Calculated properties

compound; functional; remark; result
R-3m Ba3Nb2O8(0001) on Fm-3m ThO2(111); r2SCAN+rVV10; -; "work of separation per unit area 0.667 J/m2; smallest cross-interface atomic separation 2.33 Å; interface dipole potential -2.13 eV"
cubic ScS(100) on α2-Ti3Al(10-10); r2SCAN+rVV10; -; "work of separation per unit area 1.99 J/m2; smallest cross-interface atomic separation 2.40 Å; interfacial contact potential -0.748 eV"
cubic YZn(100) on cubic Ca(100); r2SCAN+rVV10; -; "work of separation per unit area 1.91 J/m2; smallest cross-interface atomic separation 2.98 Å; interfacial contact potential 1.46 eV"
C2/m NbSb2(001) on P42/mnm IrO2(100); r2SCAN+rVV10; -; "work of separation per unit area 3.70 J/m2; smallest cross-interface atomic separation 1.95 Å; interfacial contact potential -2.45 eV"
P63/mmc Lu(10-10) on Cmc21 Y3GaO6(110); r2SCAN+rVV10; this method failed a lab check: work of separation; work of separation per unit area 2.87 J/m2
MAX-phase Ti2AlN(0001) on InSe(0001) [P-6m2]; r2SCAN+rVV10; this method failed a lab check: work of separation; work of separation per unit area 2.54 J/m2
fcc Al(110) on orthorhombic LaScO3(100); r2SCAN+rVV10; this method failed a lab check: work of separation; work of separation per unit area 1.76 J/m2
tetragonal FeNi(101) on WC-type MoP(10-11); r2SCAN+rVV10; -; "work of separation per unit area 4.15 J/m2; smallest cross-interface atomic separation 2.29 Å; interfacial contact potential 0.686 eV"
L12 ScRh3(100) on cubic VN(100); r2SCAN+rVV10; -; "work of separation per unit area 2.85 J/m2; smallest cross-interface atomic separation 2.09 Å; interfacial contact potential 0.698 eV"
Fm-3m Mg2Sn(111) on Pnma PbBi2S4(001); r2SCAN+rVV10; -; "work of separation per unit area 0.707 J/m2; smallest cross-interface atomic separation 2.46 Å; interface dipole potential -1.33 eV"
cubic LiBr(100) on tetragonal Ba2ZrO4(001); r2SCAN+rVV10; -; "work of separation per unit area 0.457 J/m2; smallest cross-interface atomic separation 1.80 Å; interface dipole potential 1.04 eV"
rhombohedral GeTe(11-20) on rhombohedral GeSb2Te4(0001); r2SCAN+rVV10; -; "work of separation per unit area 0.313 J/m2; smallest cross-interface atomic separation 3.32 Å; interface dipole potential 0.0968 eV"
cuprite Cu2O(110) on β-SiB3(010); r2SCAN+rVV10; -; "work of separation per unit area 2.90 J/m2; smallest cross-interface atomic separation 1.70 Å; interface dipole potential -0.362 eV"
Im-3m Li(100) on Fm-3m ScSb(100); r2SCAN+rVV10; -; "work of separation per unit area 1.28 J/m2; smallest cross-interface atomic separation 2.75 Å; interfacial contact potential -1.24 eV"
TiSi2(021) [Cmcm] on cubic HfO2(110); r2SCAN+rVV10; this method failed a lab check: work of separation; work of separation per unit area 1.23 J/m2
tetragonal Fe2B(001) on cubic MgAu(100); r2SCAN+rVV10; -; "work of separation per unit area 2.69 J/m2; smallest cross-interface atomic separation 2.05 Å; interfacial contact potential 0.665 eV"